We ran r2SCAN ΔSCF on r2SCAN+rVV10 geometries on a surface Ge atom (bonded to 3 Ge, and to C of the adsorbate; 0.4 Å below the adsorbate-free surface's top heavy atom) beside reacted Pt(MeCp)Me3 (split into C8H13Pt (on Ge) and CH3 (on Ge)) on clean (100) surface of germanium with p(2×2) ordering of buckled dimers (0.78 nm⁻² coverage) (remark: its lab check passed, but had no case like this; a 3p hole stands in for the 3d one; other products may be lower) and found that its Ge 3d5/2 binding energy (referenced to the vacuum level of the adsorbate-free surface, calibrated to one measured line) is 33.54 eV, its binding energy offset of the germanium 3d5/2 photoemission peak from the substrate's own peak is -0.26 eV, its Ge 3d5/2 XPS shift due to initial-state effects, measured from the substrate's own peak is -0.40 eV and its Ge 3d5/2 final-state shift vs. the substrate line is 0.14 eV.